Simulation summary

Q: What does ωB97M-V//ωB97X-D3(BJ) give for the gas-phase abstraction Ir(acac)(cod) + OH → Ir(CH3C(O)CHC(CH2)O)(cod) + H2O (acac: acetylacetonate, cod: 1,5-cyclooctadiene) (remark: this method missed its lab check on activation energies; part of the path wasn't followed, so the barrier may be higher)?
A: The activation enthalpy at 298 K relative to the separated reactants on the doublet surface is -33.0 kJ mol⁻¹.

Task: estimate the r2SCAN result for manganese diffusing interstitially in β-gallium sesquioxide (C2/m) (path: the lowest for long-range travel along one line, charge +3) (remark: a rival form or path lies close; the supercell may bias an open shell's anisotropy; not checked against measurements).
Answer: rate of change of the diffusion barrier with equibiaxial tensile strain in the (001) plane -10 meV/% and strain coefficient of the migration energy under uniaxial tension along [100] 13 meV/%